r²SCAN predicts that Mn2NiIn [F-43m] has a magnetisation of 0.058 T and a spin polarisation at Fermi level of -7 %.

r²SCAN predicts that Ni5Pt6Sn [Immm] has an electrons per atom (filled shells, Sn 5p) of 2.8 and a band centre from the Fermi level (filled shells, Sn 5p) of -5.08 eV.

r²SCAN+U predicts that Y2NiRhO6 [P21/c] has a states at the Fermi level per eV per atom of its element (Y 4d) of 0.020, a states at the Fermi level per eV per atom of its element (Ni 3d) of 0.040, a states at the Fermi level per eV per atom of its element (Rh 4d) of 0.73 and a states at the Fermi level per eV per atom of its element (O 2p) of 0.10.

r²SCAN+rVV10 predicts that In3SnI5 [P21/c] has a formation energy of -0.52 eV per atom.

r²SCAN predicts that Na2ZnSi2O6 [C2/c] has an electrons per atom (filled shells, Zn 3d) of 9.9, a band centre from the valence band top (filled shells, Zn 3d) of -3.75 eV, an electrons per atom (filled shells, Si 3p) of 0.9, a band centre from the valence band top (filled shells, Si 3p) of -4.29 eV, an electrons per atom (filled shells, O 2p) of 5.2 and a band centre from the valence band top (filled shells, O 2p) of -2.52 eV.

r²SCAN predicts that RaSrSmCu3O6 [P4mm] has a formation energy of -2.08 eV per atom.

r²SCAN+rVV10 gives C5H10ErNO8 [P21] an electron mass (at 2° from a) of 4.5 m_e, an electron mass (along b) of 8.5 m_e and an electron mass (at 2° from the normal to the ab plane) of 22 m_e.

r²SCAN predicts that NiNb4C2S4 [P2/m] has a band centre from the Fermi level (filled shells, S 3p) of -4.37 eV.

r²SCAN predicts that CaRh2In5 [Immm] has an absorption of a small sphere in water (400 to 700 nm) of 21 μm²/μm³ and an absorption of a small sphere in water (700 to 1350 nm) of 5.2 μm²/μm³.

r²SCAN gives K3Cu2HP4O14 [P-1] an elastic constant (C24) of 5.7 GPa, an elastic constant (C25) of -1.6 GPa, an elastic constant (C26) of -0.8 GPa, an elastic constant (C34) of -3.4 GPa, an elastic constant (C35) of -4.0 GPa and an elastic constant (C36) of -1.5 GPa.

r²SCAN+rVV10 gives Sn4BiSb5 [I4/mmm] a bulk modulus of 60 GPa.

r²SCAN+rVV10 predicts that LiYCdBr6 [P-31c] has an electron mass (in the ab plane) of 0.58 m_e and an electron mass (along c) of 1.4 m_e.

r²SCAN shifted to the HSE06 gap predicts that Pd2PoO4 [I41/a] has a refractive index at long wavelengths of 3.03, an electronic permittivity of 9.15, a refractive index at 589 nm of 3.49, a birefringence at long wavelengths of 0.002, a birefringence at 589 nm of 0.207 and an onset of direct absorption at 1 per μm of 1.63 eV.

r²SCAN predicts that Pt5Cu6Zn [Immm] has a mean Bader charge (Pt) of -0.50 e, a mean Bader charge (Cu) of 0.33 e and a mean Bader charge (Zn) of 0.52 e.

r²SCAN gives Zr6BAs2 [P-62m] a resistivity times mean free path along worst axis of 113 ×10⁻¹⁶ Ω m².

r²SCAN predicts that CuAg8 [I4/mmm] has an interband ε2 (0.5 eV) of 15, an interband ε2 (0.75 eV) of 3.2, an interband ε2 (1 eV) of 1.2, an interband ε2 (1.25 eV) of 0.63, an interband ε2 (1.5 eV) of 0.39 and an interband ε2 (2 eV) of 0.45.

r²SCAN gives MoCr [Pm-3m] a unscreened plasma energy of free electrons of 6.50 eV, a lowest plasmon of 10.98 eV, a sunlight absorbed by an opaque piece of 37 %, a daylight through a 10 nm film of 12 % and a mean interband ε2 from 800 to 2500 nm of 30.

r²SCAN gives IrAuZn2 [Cmmm] an absorption of a small sphere in water (400 to 700 nm) of 18 μm²/μm³ and an absorption of a small sphere in water (700 to 1350 nm) of 4.8 μm²/μm³.

r²SCAN gives SrMgPtGe2 [I-4m2] (remark: metallic, and in good metals electrons carry most of the heat) an electronic thermal conductivity by Wiedemann Franz at 300 K of 38 W/(m K), a bulk over shear modulus of 1.64, a longitudinal sound speed of 4.42 km/s, a transverse sound speed of 2.57 km/s, a mean sound speed of 2.85 km/s, a Debye temperature of 310 K and a minimum lattice thermal conductivity of 0.71 W/(m K).

r²SCAN+rVV10 gives InSn4Te5 [R-3m] an interband ε2 (0.5 eV) of 48, an interband ε2 (0.75 eV) of 23, an interband ε2 (1 eV) of 17, an interband ε2 (1.25 eV) of 29, an interband ε2 (1.5 eV) of 47 and an interband ε2 (2 eV) of 49.

r²SCAN predicts that CaYIn [P3m1] has an interband ε2 (0.5 eV) of 30, an interband ε2 (0.75 eV) of 39, an interband ε2 (1 eV) of 42, an interband ε2 (1.25 eV) of 25, an interband ε2 (1.5 eV) of 24 and an interband ε2 (2 eV) of 13.

r²SCAN predicts that ZrIr6Al5 [Cmmm] has a mean Bader basin volume (Zr) of 11.0 Å³, a mean Bader basin volume (Ir) of 22.8 Å³ and a mean Bader basin volume (Al) of 4.6 Å³.

r²SCAN+U+rVV10 gives Cs4MnSb2Br12 [R-3m] an electrons per atom (filled shells, Cs 5p) of 6.0, a band centre from the valence band top (filled shells, Cs 5p) of -7.59 eV, an electrons per atom (filled shells, Mn 3d) of 5.2, a band centre from the valence band top (filled shells, Mn 3d) of -3.66 eV, an electrons per atom (filled shells, Sb 5s) of 1.9 and a band centre from the valence band top (filled shells, Sb 5s) of -7.87 eV.

r²SCAN+U predicts that GaCrTiO6 [P42nm] has a log moment slope with log volume of 2.35 and a hydrostatic bulk modulus of 232 GPa.

r²SCAN gives magnesium boron nitride [P63/mmc] a mean electron effective mass of 0.36 electron masses.

r²SCAN gives La2Ti3O9 [I23] a nearest neighbours (Ti–O) of 1.92 Å and a nearest neighbours (La–O) of 2.49 Å.

r²SCAN+rVV10 gives Tl3Pu2HfSe6 [C2/m] a sizes of spin moments (with spin-orbit coupling, Pu) of 4.84 μB and a net spin moment (with spin-orbit coupling) of 10.65 μB per formula unit.

HSE06 gives Fr2KU2Si4O14 [Cmmm] a calculated band gap of 1.20 eV.

r²SCAN+rVV10 predicts that NpHI2 [Cm] has a hole density of states mass of 20 m_e, an effective density of valence states at 300 K of 2.2e+21 per cm³ and a distance to the next valence band of its spin of 0.00 eV.

r²SCAN+rVV10 shifted to the HSE06 gap predicts that BaAs [P-62m] has a calculated onset above band gap of 0.78 eV, an onset of direct absorption at 10 per μm of 1.90 eV, a direct absorption at 589 nm of 17 per μm and an efficiency of an ideal solar cell 0.5 μm thick by direct absorption of 15.7 %.

r²SCAN predicts that Sr4PdAg2 [C2/m] has a formation energy of -0.33 eV per atom.

r²SCAN gives TiNbPdZn [P4mm] a field gradient Vzz (Ti) of -1.87 ×10²¹ V/m², a field gradient's asymmetry (Ti) of 0.00, a quadrupole coupling size (Ti) of 11.1 MHz, a highest NQR line (Ti) of 2.39 MHz, a field gradient Vzz (Nb) of -0.63 ×10²¹ V/m² and a field gradient's asymmetry (Nb) of 0.00.